Computed values

When thermally activated ALD of Ir on the (111) face of iridium by dosing bis(ethene)(cyclopentadienyl)iridium and then (CH3)2NNH2 (doses: 10 Pa for 2 s then 100 Pa for 10 s, with 5 s purges) is calculated with a mean-field microkinetic model on rev-vdW-DF2 (worse than guessing on published processes) (remark: this model missed its lab check; the model has no sink for the precursor's carbon, so any that stays limits growth; no growth of Ir, with solid C favoured; that may be false, as this functional puts deposition too far uphill; not yet steady), the net Ir growth per cycle at 200 °C is 0.0069 atoms/nm².
When a thermal ALD recipe for IrSi (pulse order: Ir(CH2CHCH2)(CO)3, Si2Cl6, H2) on IrSi(011) with Si surface termination (b < a < c cell) (doses: 10 Pa for 2 s then 100 Pa for 10 s then 100 Pa for 10 s, with 5 s purges) is calculated with a mean-field microkinetic model on rev-vdW-DF2 (worse than guessing on published processes) (remark: this model missed its lab check; growth from the precursor alone may be false; the model has no sink for the precursor's carbon, so any that stays limits growth; unlimited, CVD-like growth from an endless supply of gas, off the film's composition, with solid C favoured), the net Ir growth per cycle at 300 °C is 9.5 atoms/nm², the net Si growth per cycle at 300 °C is 0.44 atoms/nm², the net Ir growth per cycle at 400 °C is 600 atoms/nm² and the net Si growth per cycle at 400 °C is 1.1 atoms/nm².